Task: estimate the PBEsol on HSE06 geometries result for an O vacancy (charge 0; 0.7 Å into the amorphous SiO2 from the interface at the Ga face (0001) of GaN; nearest its centre are Si at 1.7 Å, Ga at 1.8 Å and O at 2.3 Å) in a stack of slab of GaN with SiO2-covered polar faces (remark: atoms' shifts narrowly missed their lab check; one small model of the interface).
Answer: initial-state Si 2p binding-energy shift caused by the defect (one atom 3.7 Å from the defect's centre) 0.14 eV, initial-state N 1s binding-energy shift caused by the defect (one atom 3.7 Å from the defect's centre) -0.33 eV, initial-state O 1s binding-energy shift caused by the defect (one atom 4.1 Å from the defect's centre) 0.00 eV, initial-state Si 2p binding-energy shift caused by the defect (one atom 4.1 Å from the defect's centre) -0.10 eV and initial-state N 1s binding-energy shift caused by the defect (one atom 4.1 Å from the defect's centre) 0.01 eV

Task: estimate the PBEsol on HSE06 geometries result for a regular C-C bond with added O (charge 0; 0.5 Å into the 4H-SiC from the interface at the Si face (0001) of 4H-SiC; nearest its centre are C at 0.6 Å, O at 1.2 Å and C at 1.3 Å) in a stack of 4H-SiC/SiO2 heterostructure formed on the polar faces (model no. 4) (remark: atoms' shifts narrowly missed their lab check; one small model of the interface; a bond of the stack has broken; the named bond stays whole, and another breaks).
Answer: initial-state Si 2p binding-energy shift caused by the defect (mean over 2 atoms 3.5 Å from the defect's centre) -0.03 eV, initial-state O 1s binding-energy shift caused by the defect (one atom 3.7 Å from the defect's centre) 0.06 eV and initial-state O 1s binding-energy shift caused by the defect (one atom 3.8 Å from the defect's centre) -0.12 eV